[PBEsol] Ti3AlCN MAX phase [P-3m1, no. 164], neutral N monovacancy, 48-atom supercell, referenced to the pure elements: formation energy = 3.97 eV
[r²SCAN+D3(BJ)-ATM] Y2ScInN4 [Pmm2], neutral In interstitial, 32-atom cell, from the pure elements: formation energy = 9.11 eV